Calculated properties

a Ta4AlC3 (0001) (P6_3/mmc)/SrO (100) (Fm-3m) junction was studied in r2SCAN+rVV10, where its shortest distance across equals 2.02 Å and its interface dipole equals 3.34 eV.
an In (110) (I4/mmm)/Zr3Si (100) (P4_2/n) junction was studied in r2SCAN+rVV10, where its work of separation equals 2.66 J/m², its shortest distance across equals 2.71 Å and its contact potential equals 0.697 eV.
Within r2SCAN meta-GGA, the InP (100)–ZrB2 interface is found to have an interface energy of 1.48 J/m².
Within r2SCAN+rVV10, an Ag (111) (Fm-3m)/CuAlSe2 (103) (I-42d) junction (remark: this method failed a lab check: work of separation) is found to have a work of separation of 1.03 J/m².
α-FeSi2 on CdSe(10-10) was studied in r2SCAN meta-GGA, where its interface energy equals 1.66 J/m².
the β-(In0.25Ga0.75)2O3/β-AlIn0.5Ga0.5O3 heterojunction, strained to β-(In0.25Ga0.75)2O3 (010) was studied in a dielectric-dependent hybrid + SOC, where its electron barrier from the first layer into the second equals 0.544 eV, its calculated first layer's gap equals 4.40 eV and its calculated second layer's gap equals 5.00 eV.
Within r2SCAN+rVV10, a ZnS (100) (F-43m)/AgCl (100) (Fm-3m) junction is found to have a work of separation of 0.885 J/m², a shortest distance across of 2.54 Å and an interface dipole of 0.634 eV.
a Ti2AlN (0001) (P6_3/mmc)/AlAs (111)A (F-43m) Schottky contact was studied in r2SCAN+rVV10 with HSE06 band edges (remark: this method failed a lab check: a barrier's change between two metals on one substrate), where its electron barrier equals 0.767 eV and its hole barrier equals 1.21 eV.
Within r2SCAN+rVV10, a K2S (110) (Fm-3m)/Al2O3 (01-12) (R-3c) junction is found to have a work of separation of 0.644 J/m², a shortest distance across of 2.40 Å and an interface dipole of -1.90 eV.
a Cu6Sn5 (001) (C2/c)/SrSiO3 (11-1) (C2/c) Schottky contact was studied in r2SCAN+rVV10 with HSE06 band edges (remark: this method failed a lab check: a barrier's change between two metals on one substrate), where its electron barrier equals 2.15 eV and its hole barrier equals 4.31 eV.
an Au (100) (Fm-3m)/BaSiO3 (001) (P2_12_12_1) Schottky contact was studied in r2SCAN+rVV10 with HSE06 band edges (remark: this method failed a lab check: a barrier's change between two metals on one substrate), where its electron barrier equals 3.42 eV and its hole barrier equals 3.04 eV.
the InAs (110)–YSi interface was studied in r2SCAN meta-GGA, where its interface energy equals -0.418 J/m².
Ti on AlGaAs2(001) was studied in r2SCAN with HSE06 band edges (remark: this method failed a lab check: a barrier's change between two contacts on one III–V crystal; this method failed a lab check: a barrier's change between two nitrides or other such compounds on Si or Ge), where its electron barrier equals 0.734 eV and its hole barrier equals 1.01 eV.
Within r2SCAN+rVV10 with HSE06 band edges, a Na (111) (Im-3m)/Bi2TeO6 (110) (Cmce) Schottky contact (remark: this method failed a lab check: a barrier's change between two metals on one substrate) is found to have an electron barrier of 0.128 eV and a hole barrier of 2.84 eV.
a MgAl2Se4 (0001) (R-3m)/Cu2O (111) (Pn-3m) junction was studied in r2SCAN+rVV10, where its work of separation equals 0.631 J/m², its shortest distance across equals 1.83 Å and its interface dipole equals -0.792 eV.
Fd-3m MgIn2S4(100) on Pm-3m CsPbCl3(100) was studied in r2SCAN+rVV10 with HSE06 band edges, where its valence offset (film less substrate) equals -1.91 eV and its conduction offset (film less substrate) equals -0.739 eV.
a NaLuS2 (10-14) (R-3m)/GaAs (100) (F-43m) junction, fit 2 was studied in r2SCAN+rVV10, where its work of separation equals 0.852 J/m², its shortest distance across equals 2.50 Å and its interface dipole equals -1.09 eV.
Within r2SCAN+rVV10 with HSE06 band edges, TiNiSn (100) (F-43m)/Si (100) (Fd-3m) is found to have a valence offset (film less substrate) of -0.140 eV and a conduction offset (film less substrate) of -0.660 eV.
a CaSb2O6 (10-12) (P-31m)/SrMoO4 (001) (I4_1/a) junction, fit 2 was studied in r2SCAN+rVV10, where its work of separation equals 0.994 J/m², its shortest distance across equals 2.06 Å and its interface dipole equals 0.658 eV.
Within r2SCAN+rVV10, a ZrMo2O8 (20-1) (C2/c)/PbI2 (0001) (P6_3mc) junction is found to have a work of separation of 0.262 J/m², a shortest distance across of 2.54 Å and an interface dipole of 0.363 eV.
Within r2SCAN+rVV10 with HSE06 band edges, Si2N2O (110) (Cmc2_1)/Tm2O2S (01-11) (P-3m1) (remark: 4f levels left out) is found to have a valence offset (film less substrate) of -0.249 eV and a conduction offset (film less substrate) of 2.27 eV.
Within r2SCAN+rVV10 with HSE06 band edges, Se (10-10) (P3_121)/BaTiO3 (110) (P4mm) is found to have a valence offset (film less substrate) of 1.48 eV and a conduction offset (film less substrate) of -0.226 eV.
Fm-3m CsH(110) on Pnma LaYO3(001) was studied in r2SCAN+rVV10 with HSE06 band edges, where its valence offset (film less substrate) equals 0.496 eV and its conduction offset (film less substrate) equals -2.64 eV.
a vertical LaOCl/PtO2 heterostructure of monolayers was studied in r2SCAN+rVV10 with HSE06 band edges, where its electron barrier from the lower sheet into the upper equals 2.65 eV.